According to ωB97M-V//ωB97X-D3(BJ), gaseous Rh(NMe2)3⁺ (doublet, cation of: tris(dimethylamido)rhodium) (remark: a structure keeps a stray imaginary mode) has an electronic energy of the quartet relative to the doublet of 0.48 eV. According to B2GP-PLYP-D3(BJ)//ωB97X-D3(BJ), gaseous Mo(PF3)3⁺ (doublet, cation of: tris(trifluorophosphine)molybdenum) has an electronic energy of the quartet relative to the doublet of 0.36 eV.